| Compound | Symmetry | System | Theory | Remark | Result |
|---|---|---|---|---|---|
| bare C54-TiSi2(001) | - | C atom (bonded to 2 Si and 3 Ti of the surface) of reacted CF (split into C (on Si and Ti) and F (on Ti)), coverage 0.64 per nm² | r2SCAN ΔSCF on r2SCAN+rVV10 geometries | its lab check passed, but had no case like this; the thin slab distorts; the surface is metastable, as it has a lower form; other products may be lower | EB(C 1s) (EF = 0, calibrated to one experimental line) 282.64 eV |
| aminated monoclinic HfO2(001), with 3.8 bridging NH2 and 3.8 bridging OH per nm² | - | band of the Hf-Cl stretch of Cl bonded to Hf (the lower in wavenumber of 2 such; one mode per cell) at the reacting site after the step N-H* + HfCl4 → N-HfCl3* + HCl, 1.1 nm² cell | rev-vdW-DF2 | not checked against measurements; the product may have lower forms; less sure, as it couples to atoms that were held | integrated IR absorption intensity per cell, polarised along the surface normal 11 km/mol |
| transition state of the gas-phase protolysis V(N(CH3)2)4 + CH3OH → V(N(CH3)2)3(CH3O) + HN(CH3)2 | - | along the doublet reaction coordinate | ωB97X-D3(BJ) | - | unsigned imaginary frequency νi 758 cm^-1; net Hirshfeld charge on the first reactant moiety 0.02 e; Nα − Nβ on the first reactant fragment 0.97 |
| reaction intermediate of TaHF₄ + BH₃ → TaH₂F₃ + BH₂F (ligand exchange, gas phase) | - | in the singlet state, with the new bonds and those yet to be cleaved | ωB97X-D3(BJ) | - | tantalum–fluorine distance for the bond that the reaction cleaves 2.08 angstrom; Mayer bond order (MBO) of the Ta–F bond cleaved during the reaction 0.50; boron–hydrogen distance for the bond that the reaction cleaves 1.31 angstrom; Mayer bond order (MBO) of the B–H bond cleaved during the reaction 0.50; tantalum–hydrogen distance for the bond that the reaction forms 1.94 angstrom; Mayer bond order of the Ta–H bond formed in the reaction 0.46 |
| solid Bi(O2CCF3)3 | - | molecules joined by long bonds, space group P21/c, 4 formula units per primitive cell | PBE0-D4//rev-vdW-DF2 | the same calculation in rev-vdW-DF2 missed its lab check on differences between like compounds | electronic energy change on sublimation (no vibrational terms) 161.6 kJ/mol; latent heat of sublimation at 298 K 156.0 kJ/mol; D4 dispersion contribution to the static sublimation energy 109.9 kJ/mol |
| sapphire (Al₂O₃) | - | complex of a vacancy on the O sublattice and La substituting for Al, charge +1, spin 1/2, about C1 symmetry, nucleus: La with 10 O at 2.15 to 3.00 Å, part of the defect, 2.99 Å from the atom with the most spin | r2SCAN on HSE06 geometries | the isotropic part lacks core polarization | isotropic HFCC for lanthanum-139 579 MHz; b(¹³⁹La) (A∥ = a_iso + 2b) 75.9 MHz |
| a single W adatom on Al(111) with Mg in a quarter of its top layer | - | - | transition-state theory on RPBE | not checked against measurements; the adatom is metastable, as it's lower once it enters or rearranges the surface; functionals disagree on its spin; the added element's arrangement is assumed; the prefactor is assumed, and may be tenfold off | per-path rate constant for hopping in the lowest-barrier direction at 25 °C 1400 s⁻¹; per-path rate constant for hopping in the lowest-barrier direction at 100 °C 150000 s⁻¹; per-path rate constant for hopping in the lowest-barrier direction at 250 °C 3.4e+07 s⁻¹; per-path rate constant for hopping in the lowest-barrier direction at 400 °C 7.4e+08 s⁻¹ |
| SiH2Cl adsorbed on Co/Si-terminated CoSi(100) precovered with 2.6 acac per nm² | - | 1.56 nm² cell, acac: acetylacetonate | r2SCAN+rVV10//rev-vdW-DF2 | the same calculation in rev-vdW-DF2 missed its lab check on clean surfaces; the slab's lower magnetic state isn't used; the clean surface's cell may differ in width | adsorption energy penalty vs. the clean surface (positive = weaker binding) 0.81 eV |
| TaN | No. 189 | Os diffusing by the vacancy mechanism, substitutional on the Ta site, paired with a Ta vacancy, chemical potentials limited by the elemental phases or spontaneous vacancy formation, competing compounds neglected | optB86b-vdW on r2SCAN geometries | the same calculation in r2SCAN missed its lab check; may not be converged with the cell's size; diffusion in real samples may be far faster | activation energy of diffusion with equilibrium vacancies, Ta-rich 6.19 eV; activation energy of diffusion with equilibrium vacancies, N-rich 3.51 eV |
| Rh | No. 225 | pair of substitutional titanium (replacing rhodium) and interstitial hydrogen atoms, supercell with 108 lattice sites | r2SCAN meta-GGA | not checked against measurements | E_bind for the most energetically favourable geometry found (positive if bound) 0.043 eV |
| amorphous-phase Al₃O₃N | - | one Ne atom, at one cell's bottleneck, in a ring of 5 Al, 1 N and 4 O atoms, centred 1.61 Å from the nearest atom of the undisturbed glass, closest contact Ne to O 2.12 Å | r2SCAN on r2SCAN+rVV10 geometries | not checked against measurements; a learned potential made the glass | activation energy for permeation, from the gas phase to the top of the easiest path through the glass 3.10 eV; bottleneck energy of the easiest diffusion path through the glass, relative to the most stable site 2.87 eV |
| diffusion of the interstitial N along the (112)[1-10] symmetric tilt grain boundary in C11b MoSi2 | - | - | DFT (PBEsol) | not checked against measurements | barrier height for diffusive migration along [11̄0] 0.52 eV; barrier height for diffusive migration along [111̄] 0.83 eV; lowest-direction migration energy relative to bulk -0.42 eV; migration barrier in the easiest direction minus the bulk's, plus the segregation energy -1.63 eV |
| Au substituting for Cu at the Σ5 (210)[001] symmetric tilt grain boundary in fcc Cu | - | one Au atom per 0.14 nm² of boundary, pulled along its normal at 0 K with the lateral lattice held, 30-site bicrystal 3.6 Å across at its narrowest with boundaries 12 Å apart | r2SCAN meta-GGA | not checked against measurements; usually a few % past an instability | ideal strength in tension, taken as the highest normal stress 19.3 GPa |
| Ru substituted on the Cu site at the (211) twin boundary in CuAl₂ (θ phase) | - | GB solute coverage = 1.36 atoms nm⁻² | r2SCAN + Landauer transport | this method missed its lab check on pure metals' clean boundaries; may include another fault beside the boundary; may not be converged | excess specific resistance relative to the clean boundary 0.095 fΩ m²; resistance–area product (RA) 1.01 fΩ m²; 1 − T̄ (T̄ = mean electron transmission probability) 49.0 %; Landauer conductance per unit area 0.4858 ×10¹⁵ S/m² |
| SiC | No. 216 | B_Si substitutional defect at a 90° Shockley partial with Si core, Burgers vector 1/6⟨112⟩, line along ⟨110⟩, glide plane (111), core structure: glide set, with the double-period reconstruction, one defect per 12.3 Å of line | HSE06 on r2SCAN geometries | the same calculation in r2SCAN missed its lab check in Si | binding energy to the dislocation (positive = attractive) at a Fermi level 0.64 eV above the VBM 2.99 eV; binding energy to the dislocation (positive = attractive) at a Fermi level 2.23 eV above the VBM 0.67 eV |
| amorphous In-Ga-Zn oxide (In:Ga:Zn = 2:1:2) | - | Ga atom (neighbours O at 1.80, 1.83, 1.86 and 1.89 Å; nearest metal Zn at 3.06 Å), defect-free, quenched sample 7 | r2SCAN ΔSCF | not checked against measurements; a learned potential made the glass | Ga 2p BE shift vs. mean Ga BE of the defect-free film 0.12 eV |
| wurtzite AlN | - | complex of Y substituting for Al and B substituting for Al, lowest formation energy configuration for each q | r2SCAN meta-GGA | not checked against measurements | (+1/0) defect level above the top of the valence band 0.41 eV; dε(+1/0)/dP, referenced to the VBM -16 meV/GPa; pressure dependence of the (+1/0) level depth below EC, d(EC − ET)/dP 58 meV/GPa |
| Mo_4 on unpassivated Si(100) p(2×2) (buckled-dimer reconstruction) | - | lowest total energy among the structures sampled, no cluster-surface reaction | HSE06+D3(BJ)//r2SCAN+rVV10 | the same calculation in r2SCAN+rVV10 missed its lab check; an atom lies within the surface; the intact adatom is only metastable; a much lower form may have been missed; rests on an intact structure that is metastable against reacting with the surface; the program warned about an electronic state; the flat form isn't level | energy gain per atom on clustering of isolated adatoms (positive if clustering is favourable) 0.88 eV |
| the aqueous cleavage of the Si-H bond of Si(OH)-H on an edge of a ten-atom cage cut from silicon and capped with H, as on a (100) face (a cluster model of silicon) by water (helped by NH3) | - | 3 further explicit waters, etchant at 1 mol/L, associative path | ωB97M-V/C-PCM//B3LYP-D4 | this method missed its lab check; no saddle was found, so a constrained structure stands in for it | ΔG of TS2 vs. separated reactants (Si–H cleavage, 25 °C) 80.8 kJ/mol |
| amorphous oxide of In and Zn in the atomic ratio 1:3 | - | O atom (bonded to 1 In and 3 Zn at 1.96 to 2.23 Å), pristine structure from quench run 7 | HSE06 on r2SCAN geometries | such values missed their lab check; a learned potential made the glass | ¹⁷O QCC (C_Q) -2.27 MHz |
| wurtzite ZnO | No. 186 | complex of a vacancy on the O sublattice and Ga substituting for Zn, overall spin moment 0 μB when the defect charge is +3, 1 μB when it is +2, metastable arrangement when it is +3 | HISS | one charge is never the lowest (negative U); the pair isn't bound at some charges; from an extrapolated curve; such values missed their lab check | Franck–Condon relaxation energy in charge state +2 after a vertical transition from charge state +3 1.31 eV; S (q = +2, from the q = +3 geometry) 55 |
| amorphous oxide of In and Zn in the atomic ratio 5:1 | - | H on metal at an O vacancy holding one H (charge +1) | HSE06 on r2SCAN geometries | such values missed their lab check, which had only other elements; a learned potential made the glass; some sites include a lasting rearrangement of the glass | average of abs(C_Q) for hydrogen-2 over the 4 sites where it is bound to 1 In and 1 Zn 0.060 MHz |
| wurtzite GaN | - | complex of B substituting for Ga and Al substituting for Ga, charge +1, spin 1/2, about Cs symmetry, nucleus: Ga with 4 N at 1.93 to 1.95 Å, 1.94 Å from the atom with the most spin, mean of 2 alike | PBEsol on HSE06 geometries | the isotropic part lacks core polarization | isotropic hyperfine parameter a(⁶⁹Ga) -77.5 MHz; anisotropic part (A∥ − a_iso)/2 of the ⁶⁹Ga hyperfine interaction 2.21 MHz |
| RuTi | Pm-3m | Mg migration by the vacancy mechanism, on Ti's site, paired with a vacancy of Ti, rich limits set by the pure elements or spontaneous vacancies, ignoring other compounds | r2SCAN meta-GGA | this method missed its lab check; may not be converged with the cell's size; an upper bound; diffusion in real samples may be far faster | activation energy of diffusion with equilibrium vacancies, Ru-rich 5.04 eV; activation energy of diffusion with equilibrium vacancies, Ti-rich 6.74 eV |
| (2×1)-reconstructed Si₀.₅Ge₀.₅(100) surface with each dimer atom terminated by one hydrogen atom | - | etch step (*Ge)(*Si)(*SiH)GeH + H2O(g) → (*Si)(*SiH)GeH(OH) + *GeH (H2O breaking the Ge-Ge back bond), Ge site, starting neighbours H 1.54 Å, Si 2.40 Å, Si 2.46 Å, Ge 2.44 Å, the 2.44 Å bond breaks, 1.22 nm² surface cell | r2SCAN+rVV10 | not checked against measurements; one random arrangement of the alloy | energy change on adsorption of the intact reactant (negative if bound) -0.26 eV; ΔE (separated reactants → product) 0.83 eV |
| fcc-Rh(111)/melt-quenched-Ta₂N/fcc-Rh(111) stack with a barrier of about 10 Å | - | lowest-energy of 3 small samples, listed bottom to top, close-packed rows parallel, both leads aligned | r2SCAN + Landauer transport | this method missed its lab check on sharp joins of pure metals; a learned potential made the glass; the film has at least partly crystallized; it has moments that may be an artifact | resistance–area product (RA) 2.99 fΩ m²; 1 − T̄ (T̄ = mean electron transmission probability) 86.9 %; Landauer conductance per unit area 0.2904 ×10¹⁵ S/m² |
| solid Ce(C13H32N3Si2)(hmds)2 (C13H32N3Si2 has SMILES CC(C)N=C([N-]C(C)C)N([Si](C)(C)C)[Si](C)(C)C) | - | molecular solid crystallizing in P21/c, primitive cell containing 4 formula units | r2SCAN+rVV10//rev-vdW-DF2 | the same calculation in rev-vdW-DF2 missed its lab check on differences between like compounds | electronic energy change on sublimation (no vibrational terms) 164.2 kJ/mol; Δ_subH at 298 K (approximated by static Δ_subE − 2RT) 159.3 kJ/mol |
| GaInAs₂ | - | In knock-on, single 13.1 eV PKA trajectory in CuAu-ordered zinc blende, 144-atom cell, T = 0 K, struck atom bonded to 4 As, kick [0.59 -0.24 1] at 47° from the nearest bond, line passing 1.1 Å from the As atom 4.7 Å ahead | r2SCAN molecular dynamics | - | recoil atom kinetic energy after 7.61 fs 12.58 eV; recoil atom kinetic energy after 10.05 fs 12.24 eV; recoil atom kinetic energy after 15.06 fs 11.34 eV; recoil atom kinetic energy after 22.98 fs 9.82 eV; recoil atom kinetic energy after 34.41 fs 8.44 eV; recoil atom kinetic energy after 49.86 fs 6.99 eV |
| Ir | No. 225 | randomly distributed substitutional W on Ir sites, N_defects/N_sites = 2.9/100 | LDA on PBEsol geometries | - | Fermi-level DOS per atom 0.87 states/(eV atom) |
| TiO₂(001) (anatase, hydroxylated, terminal OH at 4.7 nm⁻²) | - | surface Ti atom (bonded to 5 O, and to O of the adsorbate; 1.6 Å below the adsorbate-free surface's top heavy atom; Ti-O 1.85 to 2.04 Å, Ti-adsorbate O 2.01 Å) beside the adsorbed product of the step OH* + MeSO3H → O3SMe* + H2O, coverage = 0.78/nm2 | r2SCAN ΔSCF on r2SCAN+rVV10 geometries | its lab check passed, but had no case like this; the real surface's full reconstruction is left out; the product may have lower forms; less sure for a transition metal in a compound | EB(Ti 2p3/2) − EB(substrate Ti 2p3/2) 0.14 eV; Ti 2p3/2 initial-state shift vs. the substrate line 0.07 eV; final-state contribution to the Ti 2p3/2 core-level shift relative to the substrate peak 0.07 eV |
| hydroxylated α-cristobalite SiO₂(101) (single silanols, 4.9 OH/nm²) | - | band of the antisymmetric N-C stretch of CH3 bonded to N (mixed with the rock of CH3 bonded to N; the 2nd highest in wavenumber of 3 such; one mode per cell) at the reacting site after the step Hf-O-H* + SiH(NMe2)3 → Hf-O-SiH(NMe2)2* + HNMe2 (earlier: HfCl4 binds at O-H and loses Cl as HCl, then H2O replaces the grafted group's Cl with OH, releasing HCl (three times)), in-plane cell area of 1.6 nm² | DFT (PBEsol) | not checked against measurements; the product may have lower forms | integrated IR absorption intensity per cell, polarised along the surface normal 13 km/mol |
| fluorine-terminated m-ZrO₂(1̄11) with a F surface density of 18.0 nm⁻² | - | ligand transfer F* + CCl4 → Cl* + CFCl3, which hands Cl to a top Zr atom (originally bonded to 5 F and 3 O), surface area of 1.33 nm² per cell | HSE06-D3(BJ)//r2SCAN+rVV10 | not checked against measurements; the starting site has a lower form; the surface is metastable, as it has a lower form | energy of adsorption before the reaction step (negative if bound) -0.53 eV; energy of the adsorbed product state with respect to the separated reactants 0.35 eV; ΔE (separated reactants → separated products, most stable surface structure found) 0.09 eV |